Calculations on the (10-10) surface of Sr2Ni4GeSi [P-3m1] (10.5 Å film) with r2SCAN yield a ⟨d_NN⟩ of 2.476 Å, a film thickness t from the outermost nuclear positions of 9.236 Å and a minimum atomic pair distance r_min of 2.302 Å.
With r2SCAN, we obtain for the (100) face of AlB₂PAs₂ [Imm2] (8.8 Å film) a ⟨d_NN⟩ of 2.054 Å, a film thickness t from the outermost nuclear positions of 7.535 Å and a minimum atomic pair distance r_min of 1.920 Å.
Calculations on the (110) face of Cu₄Pt₅Mo [P4/mmm] (7.8 Å film) with r2SCAN yield a ⟨d_NN⟩ of 2.603 Å, a film thickness t from the outermost nuclear positions of 5.843 Å and a minimum atomic pair distance r_min of 2.580 Å.
Calculations on the (110) face of PtIrSc₂ [P4/mmm] (4.5 Å film) with r2SCAN yield a ⟨d_NN⟩ of 2.657 Å, a film thickness t from the outermost nuclear positions of 2.340 Å and a minimum atomic pair distance r_min of 2.638 Å.
With HSE06, we obtain for the (10-11) surface of CaSnO3 [R-3] (18.2 Å film) a ⟨d_NN⟩ of 2.076 Å, a film thickness t from the outermost nuclear positions of 17.59 Å and a minimum atomic pair distance r_min of 1.924 Å.
With HSE06, we obtain for the (100) surface of KSrBr3 [Cmcm] (8.8 Å film) a ⟨d_NN⟩ of 3.021 Å, a film thickness t from the outermost nuclear positions of 8.179 Å and a minimum atomic pair distance r_min of 2.893 Å.
Calculations on the (010) surface of SrInClBr2 [P21/m] (14.1 Å film) with HSE06 yield a ⟨d_NN⟩ of 2.984 Å, a film thickness t from the outermost nuclear positions of 13.04 Å and a minimum atomic pair distance r_min of 2.846 Å.
With r2SCAN, we obtain for the (101) face of RhTa [P4/mmm] (9.1 Å film) a ⟨d_NN⟩ of 2.668 Å.
With r2SCAN, we obtain for the (110) face of Ni₄Co [I4/m] (11.6 Å film) a ⟨d_NN⟩ of 2.395 Å, a film thickness t from the outermost nuclear positions of 10.65 Å and a minimum atomic pair distance r_min of 2.343 Å.
Calculations on the (100) face of GaIr₂CaSi [P4/nmm] (8.2 Å film) with r2SCAN yield a ⟨d_NN⟩ of 2.517 Å, a film thickness t from the outermost nuclear positions of 6.309 Å and a minimum atomic pair distance r_min of 2.328 Å.
Calculations on the (100) face of Cu₂MgGeSe₄ [I-42m] (11.4 Å film) with HSE06 yield a ⟨d_NN⟩ of 2.356 Å, a film thickness t from the outermost nuclear positions of 11.72 Å and a minimum atomic pair distance r_min of 2.257 Å.
With PBEsol, we obtain for the (100) face of NiCo₄ [C2/m] (7.1 Å film) a ⟨d_NN⟩ of 2.376 Å, a film thickness t from the outermost nuclear positions of 6.151 Å and a minimum atomic pair distance r_min of 2.347 Å.
With r2SCAN, we obtain for the (001) face of CdNaAs [Pnma] (8.0 Å film) a ⟨d_NN⟩ of 2.745 Å, a film thickness t from the outermost nuclear positions of 6.909 Å and a minimum atomic pair distance r_min of 2.607 Å.
With PBEsol, we obtain for the (110) face of AlPt₂Mn [P4/mmm] (8.0 Å film) (remark: not the ground state) a ⟨d_NN⟩ of 2.586 Å, a film thickness t from the outermost nuclear positions of 6.487 Å and a minimum atomic pair distance r_min of 2.482 Å.
With HSE06, we obtain for the (010) face of BiSb₃Se₆ [P2₁/m] (8.0 Å film) a ⟨d_NN⟩ of 2.609 Å, a film thickness t from the outermost nuclear positions of 7.481 Å and a minimum atomic pair distance r_min of 2.558 Å.
Calculations on a (0001) film of Fe (about 8 Å thick, with Ni for the outermost Fe) with PBEsol (remark: doubtful) yield a ⟨d_NN⟩ of 2.425 Å.
With r2SCAN, we obtain for the (11-20) face of Ga₂Cu₃NiHf₂ [P3m1] (6.2 Å film) a ⟨d_NN⟩ of 2.504 Å, a film thickness t from the outermost nuclear positions of 4.549 Å and a minimum atomic pair distance r_min of 2.391 Å.
With PBEsol, we obtain for the (100) face of ZrTbSb [I4/mmm] (4.2 Å film) a ⟨d_NN⟩ of 3.007 Å, a film thickness t from the outermost nuclear positions of 2.155 Å and a minimum atomic pair distance r_min of 2.979 Å.
Calculations on the (110) face of Zn₂ZrSc [P4/mmm] (9.2 Å film) with r2SCAN yield a ⟨d_NN⟩ of 2.817 Å, a film thickness t from the outermost nuclear positions of 7.327 Å and a minimum atomic pair distance r_min of 2.768 Å.
Calculations on the (110) face of NiCoFe₃ [P4mm] (6.9 Å film) with PBEsol yield a ⟨d_NN⟩ of 2.419 Å, a film thickness t from the outermost nuclear positions of 5.437 Å and a minimum atomic pair distance r_min of 2.367 Å.
Calculations on the (100) face of VTa₂Si₂ [P4/mbm] (6.4 Å film) with r2SCAN yield a ⟨d_NN⟩ of 2.494 Å, a film thickness t from the outermost nuclear positions of 5.206 Å and a minimum atomic pair distance r_min of 2.448 Å.
With PBEsol, we obtain for the (100) face of InPd₂U₂ [P4/mbm] (11.2 Å film) a ⟨d_NN⟩ of 2.815 Å, a film thickness t from the outermost nuclear positions of 9.503 Å and a minimum atomic pair distance r_min of 2.801 Å.
With r2SCAN, we obtain for the (100) face of Zn₃Pt [I4/mmm] (7.6 Å film) a ⟨d_NN⟩ of 2.590 Å, a film thickness t from the outermost nuclear positions of 6.168 Å and a minimum atomic pair distance r_min of 2.562 Å.
With r2SCAN, we obtain for the (100) face of GaZnAu₂Sr [I-4m2] (8.6 Å film) a ⟨d_NN⟩ of 2.722 Å, a film thickness t from the outermost nuclear positions of 6.536 Å and a minimum atomic pair distance r_min of 2.567 Å.
Calculations on the (11-20) surface of SrRuNiO6 [P312] (5.0 Å film) with r2SCAN yield a ⟨d_NN⟩ of 1.852 Å, a film thickness t from the outermost nuclear positions of 6.201 Å and a minimum atomic pair distance r_min of 1.649 Å.
With r2SCAN, we obtain for the (100) face of GaPd₂SrSi [P4/nmm] (4.3 Å film) a ⟨d_NN⟩ of 2.526 Å, a film thickness t from the outermost nuclear positions of 2.373 Å and a minimum atomic pair distance r_min of 2.376 Å.
Calculations on a thin (111)-oriented layer of Pd₃V (about 11 Å thick, with Pt for the outermost Pd) with PBEsol yield a ⟨d_NN⟩ of 2.626 Å, a distance between the outermost atomic planes of 8.881 Å and a shortest interatomic distance between a substituted site and the remainder of the film of 2.551 Å.
Calculations on the (110) face of Co₂Si [Pnma] (7.3 Å film) with r2SCAN yield a ⟨d_NN⟩ of 2.287 Å, a film thickness t from the outermost nuclear positions of 6.886 Å and a minimum atomic pair distance r_min of 2.223 Å.
Calculations on the (010) face of Cu₄Ru₂La₃ [C2/m] (8.4 Å film) with r2SCAN yield a ⟨d_NN⟩ of 2.463 Å, a film thickness t from the outermost nuclear positions of 7.189 Å and a minimum atomic pair distance r_min of 2.277 Å.
With HSE06+D3, we obtain for a nanosheet of VMg₂I₆ [P-31m] (1 layer) a ⟨d_NN⟩ of 2.874 Å, a distance between the outermost atomic planes of 3.288 Å and a cell length a of 7.153 Å.
Calculations on the (110) surface of Ca2Sn2AsP [P4mm] (11.8 Å film) with r2SCAN yield a ⟨d_NN⟩ of 2.636 Å, a film thickness t from the outermost nuclear positions of 9.246 Å and a minimum atomic pair distance r_min of 2.442 Å.
Calculations on the (11-20) face of ZnLa₃N [R-3c] (10.6 Å film) with r2SCAN yield a ⟨d_NN⟩ of 2.599 Å, a film thickness t from the outermost nuclear positions of 9.548 Å and a minimum atomic pair distance r_min of 2.293 Å.